Simulation summary

SrMgPd2Zn (space group I-4m2, tetragonal) by r2SCAN (remark: metallic, and in good metals electrons carry most of the heat) -> electronic thermal conductivity κ_e at 300 K estimated using the Wiedemann-Franz law 77 W/(m·K), B/G 3.02, longitudinal speed of sound 4.00 km s⁻¹, transverse sound velocity 1.92 km s⁻¹, average sound velocity 2.15 km s⁻¹, Debye temperature T_D 233 K, lower limit of lattice thermal conductivity 0.58 W/(m·K)